Simulation summary

HfCp(NMe2)3 adsorbed on bare monoclinic WO3(001), non-dissociative adsorption, θ = 0.92 nm⁻²
functional: r²SCAN+rVV10
remark: the gap nearly closes, so it's sensitive to the cell and method
shortest bond from adsorbate Hf to surface O: 2.16 Å
largest adsorption-induced change in Hf-N bond length: 0.115 Å
largest adsorption-induced change in Hf-C bond length: -0.054 Å
largest adsorption-induced change in C-N bond length: -0.011 Å